First-principles data

Within HSE, tetragonal (P42/nmc) HfO2 with Ca on 3.12% of the cation sites and Mo on 3.12% of the cation sites (stress-free, one quasi-random Hf30CaMoO64 cell) (remark: the same calculation in r2SCAN+rVV10 missed its lab check; the tetragonal cell is distorted, and is tetragonal only on average; linear only in small fields) is found to have a mean static permittivity (at fixed strain) of 44.1, a lowest principal static permittivity (at fixed strain) of 21.1, a middle principal static permittivity (at fixed strain) of 48.2 and a highest principal static permittivity (at fixed strain) of 62.9.
Within GGA-PBEsol, the 8-formula-unit perovskite SrZrO₃ cell containing 1 Y and 1 Ta in place of Zr atoms (lowest-energy configuration located, stress-free, space-group symmetry P1̄, a_pc ≤ b_pc ≤ c_pc, clamped single domain at 0 K) (remark: the same calculation in r2SCAN+rVV10 missed its lab check) is found to have a mean static permittivity of 43.4, a static permittivity along a of 50.4, a static permittivity along b of 45.5 and a static permittivity along c of 34.4.
Within r²SCAN+rVV10, Hf₀.₅Zr₀.₅O₂:Y,F (P21/c monoclinic) with 3.12% cation-site Y and 1.56% anion-site F (zero stress, one Zr₁₆Hf₁₅YO₆₃F special quasirandom structure (SQS)) is found to have a mean static permittivity (at fixed strain) of 18.3, a lowest principal static permittivity (at fixed strain) of 15.1, a middle principal static permittivity (at fixed strain) of 19.3 and a highest principal static permittivity (at fixed strain) of 20.7.
P21/c ZrO₂ with 3.12% of the cations replaced by Ca and 3.12% by W (zero stress, one Zr₃₀CaWO₆₄ special quasirandom structure (SQS)) was studied in GGA-PBEsol, where its mean static permittivity (at fixed strain) equals 21.2, its lowest principal static permittivity (at fixed strain) equals 17.2, its middle principal static permittivity (at fixed strain) equals 22.2 and its highest principal static permittivity (at fixed strain) equals 24.2.
Within GGA-PBEsol, titanium-doped tetragonal-phase Hf₀.₂₅Zr₀.₇₅O₂ (P42/nmc), doping level 3.12% of cation sites (zero stress, one Zr₂₄Hf₇TiO₆₄ special quasirandom structure (SQS)) (remark: the same calculation in r2SCAN+rVV10 missed its lab check) is found to have a mean static permittivity (at fixed strain) of 55.2, a lowest principal static permittivity (at fixed strain) of 19.7, a middle principal static permittivity (at fixed strain) of 72.7 and a highest principal static permittivity (at fixed strain) of 73.4.
perovskite-type SrZrO₃ with 1 Zr atom and 2 O atoms removed from a cell of 8 formula units (lowest-energy configuration found, zero stress, space group P1, pseudocubic axes a ≤ b ≤ c, single-domain response at 0 K and constant strain) was studied in GGA-PBEsol (remark: the same calculation in r2SCAN+rVV10 missed its lab check; the perovskite cell is partly reconstructed), where its mean static permittivity equals 22.0, its static permittivity along a equals 18.0, its static permittivity along b equals 22.6 and its static permittivity along c equals 25.3.
Within LDA, ZrO₂:V,N (P21/c monoclinic) with 3.12% cation-site V and 1.56% anion-site N (zero stress, one Zr₃₁VO₆₃N special quasirandom structure (SQS)) is found to have a mean static permittivity (at fixed strain) of 20.1, a lowest principal static permittivity (at fixed strain) of 16.6, a middle principal static permittivity (at fixed strain) of 21.5 and a highest principal static permittivity (at fixed strain) of 22.3.
P21/c ZrO₂ with 6.25% of the cations replaced by Ba and 12.5% by Nb (zero stress, one Zr₂₆Nb₄Ba₂O₆₄ special quasirandom structure (SQS)) was studied in LDA, where its mean static permittivity (at fixed strain) equals 22.4, its lowest principal static permittivity (at fixed strain) equals 17.8, its middle principal static permittivity (at fixed strain) equals 24.1 and its highest principal static permittivity (at fixed strain) equals 25.4.
Hf₀.₅Zr₀.₅O₂ in the tetragonal P42/nmc phase with 3.12% aluminum and 3.12% phosphorus substitution on the cation sublattice (zero stress, one Hf₁₅Zr₁₅AlPO₆₄ special quasirandom structure (SQS)) was studied in r²SCAN+rVV10 (remark: this method missed its lab check; the tetragonal cell is distorted, and is tetragonal only on average; the cell is held, and may deform if free), where its mean static permittivity (at fixed strain) equals 42.3, its lowest principal static permittivity (at fixed strain) equals 21.1, its middle principal static permittivity (at fixed strain) equals 48.2 and its highest principal static permittivity (at fixed strain) equals 57.5.
Within LDA, P-doped anatase TiO₂ (4 P on Ti sites and 1 Ti vacancy per 12 formula units) (most stable of the configurations tested, unstressed P1 structure, axes as in ideal anatase with a ≤ b, single-domain constant-strain values at 0 K) (remark: the same calculation in r2SCAN+rVV10 missed its lab check; the anatase cell is partly reconstructed) is found to have a mean static permittivity of 19.7, a static permittivity along a of 19.4, a static permittivity along b of 24.6 and a static permittivity along c of 15.2.
perovskite SrHfO₃:Sn (2 Sn_Hf per 8 f.u.) (single-domain crystal at 0 K modeled by one zero-stress SQS, strain held fixed, space group P21/m, pseudocubic lattice constants a ≤ b ≤ c) was studied in GGA-PBEsol (remark: the same calculation in r2SCAN+rVV10 missed its lab check), where its mean static permittivity equals 25.4, its static permittivity along a equals 27.2, its static permittivity along b equals 24.6 and its static permittivity along c equals 24.5.
Within HSE, polar orthorhombic ZrO₂ (Pca2₁) with C on 3.12% of anion sites, charge-compensated by vacancies on 3.12% of O sites (Zr₃₂C₂O₆₀ supercell, zero stress) is found to have a mean static permittivity (at fixed strain) of 26.4, a static permittivity along the long axis a (at fixed strain) of 22.0, a static permittivity along b (at fixed strain) of 27.4 and a static permittivity along the polar axis c (at fixed strain) of 29.7.
Within GGA-PBEsol, a (001) superlattice composed of the perovskites SrTiO₃ and CaTiO₃ (1 and 3 cation planes in turn, stress-free, space group Pmc21, pseudocubic axes a ≤ b, single domain at 0 K and fixed strain) (remark: the same calculation in r2SCAN+rVV10 missed its lab check; a very soft mode makes the permittivity uncertain normal to the layers; functionals disagree over twofold along one direction; omits the quantum motion that keeps real SrTiO3 non-polar) is found to have a mean static permittivity of 313, a static permittivity normal to the layers of 510, a static permittivity along a of 213, a static permittivity along b of 213 and a static permittivity along c of 510.
Within GGA-PBEsol, La/V co-substituted rutile TiO₂ (1 La and 1 V per 16 f.u., each replacing one Ti) (most stable of the configurations considered, sp. gr. P1, a ≤ b (ideal rutile axes), single domain at 0 K, cell fixed at its stress-free shape and volume) (remark: the same calculation in r2SCAN+rVV10 missed its lab check; the rutile cell is partly reconstructed; the rutile cell can't hold a distortion that may lower it; the cell is polar, so this may be a frozen ferroelectric's response; undoped rutile TiO2 comes out much too soft) is found to have a mean static permittivity of 158, a static permittivity along a of 136, a static permittivity along b of 127 and a static permittivity along c of 210.
Pca2₁ HfO₂ with La on 3.12% and P on 3.12% of the cation sites (zero stress, one Hf₃₀LaPO₆₄ special quasirandom structure (SQS)) was studied in r²SCAN+rVV10, where its mean static permittivity (at fixed strain) equals 22.1, its static permittivity along the long axis a (at fixed strain) equals 19.1, its static permittivity along b (at fixed strain) equals 23.9 and its static permittivity along the polar axis c (at fixed strain) equals 23.4.
polar orthorhombic (Pca21) ZrO2 with Mg on 6.25% of the cation sites and Nb on 12.5% of the cation sites (stress-free, one quasi-random Zr26Nb4Mg2O64 cell) was studied in r²SCAN, where its mean static permittivity (at fixed strain) equals 28.3, its static permittivity along the long axis a (at fixed strain) equals 23.1, its static permittivity along b (at fixed strain) equals 30.5 and its static permittivity along the polar axis c (at fixed strain) equals 31.3.
Pca2₁ HfO₂ with Ca on 6.25% and Ta on 12.5% of the cation sites (zero stress, one Hf₂₆Ta₄Ca₂O₆₄ special quasirandom structure (SQS)) was studied in HSE, where its mean static permittivity (at fixed strain) equals 23.6, its static permittivity along the long axis a (at fixed strain) equals 19.8, its static permittivity along b (at fixed strain) equals 27.3 and its static permittivity along the polar axis c (at fixed strain) equals 23.9.
Within r²SCAN, ZrO₂ (polar orthorhombic Pca2₁) doped with Ca on 6.25% of the cation sublattice and charge-balanced by vacancies on 3.12% of O sites ((001) film, 0% biaxial strain, one Zr₃₀Ca₂O₆₂ SQS) (remark: not checked against measurements; the polar phase is strongly distorted) is found to have a mean static permittivity (at fixed strain) of 31.0, a static permittivity normal to the film (at fixed strain) of 39.1, a mean optical permittivity of 4.90, a static permittivity along the long axis a (at fixed strain) of 23.5, a static permittivity along b (at fixed strain) of 30.4 and a static permittivity along the polar axis c (at fixed strain) of 39.1.
the Ruddlesden-Popper phase Ba₃Hf₂O₇ ((001) film at -2% biaxial strain, space group Ccce, the ideal Ruddlesden-Popper cell's axes a ≤ b, single domain at 0 K and fixed strain) was studied in r²SCAN+rVV10 with PBEsol's Born charges and ε∞ (remark: not checked against measurements; its symmetry isn't settled), where its mean static permittivity equals 25.1, its static permittivity normal to the film equals 24.6, its static permittivity along a equals 25.3, its static permittivity along b equals 25.3 and its static permittivity along c equals 24.6.
perovskite BaTiO3 with 4 La for Ba and 4 Al for Ti in 8 formula units (one quasi-random cell, stress-free, space group Cc, pseudocubic axes a ≤ b ≤ c, single domain at 0 K and fixed strain) was studied in GGA-PBEsol (remark: the same calculation in r2SCAN+rVV10 missed its lab check; a very soft mode makes the permittivity uncertain along one axis), where its mean static permittivity equals 81.4, its static permittivity along a equals 63.9, its static permittivity along b equals 63.9 and its static permittivity along c equals 117.
a (110) superlattice composed of the perovskites SrTiO₃ and SrSnO₃ (alternating 1 and 1 cation layers, zero stress, P21, pseudocubic a ≤ b, monodomain at 0 K, clamped) was studied in LDA (remark: the same calculation in r2SCAN+rVV10 missed its lab check; omits the quantum motion that keeps real SrTiO3 non-polar), where its mean static permittivity equals 27.7, its static permittivity normal to the layers equals 31.1, its static permittivity along a equals 29.0, its static permittivity along b equals 27.6 and its static permittivity along c equals 26.5.
Within GGA-PBEsol, perovskite-type BaZrO₃ with 2 Na on the Ba sublattice and 1 vacancy on the O sublattice per 8 formula units (lowest-energy configuration found, zero stress, Pmm2, pseudocubic axes a ≤ b ≤ c, single domain at 0 K, clamped strain) (remark: the same calculation in r2SCAN+rVV10 missed its lab check; a very soft mode makes the permittivity uncertain along one axis; the cell is polar, so this may be a frozen ferroelectric's response) is found to have a mean static permittivity of 49.0, a static permittivity along a of 44.4, a static permittivity along b of 52.8 and a static permittivity along c of 49.7.
Within r²SCAN+rVV10 with PBEsol's Born charges and ε∞, a B1-SrO/B1-BaO (111) superlattice (repeat unit of 3 + 1 cation layers, cell fully relaxed in R3̄m, pseudocubic a, b, c from shortest to longest, fixed-cell monodomain response at 0 K) (remark: not checked against measurements) is found to have a mean static permittivity of 22.2, a static permittivity normal to the layers of 21.3, a static permittivity along a of 22.2, a static permittivity along b of 22.2 and a static permittivity along c of 22.2.
HfO₂ (polar orthorhombic Pca2₁) doped with Be on 3.12% of the cation sublattice and charge-balanced by vacancies on 1.56% of O sites ((111) film, -2% biaxial strain, one Hf₃₁BeO₆₃ SQS) was studied in LDA (remark: not checked against measurements), where its mean static permittivity (at fixed strain) equals 20.0, its static permittivity normal to the film (at fixed strain) equals 21.5, its mean optical permittivity equals 5.10, its static permittivity along the long axis a (at fixed strain) equals 17.9, its static permittivity along b (at fixed strain) equals 21.6 and its static permittivity along the polar axis c (at fixed strain) equals 20.3.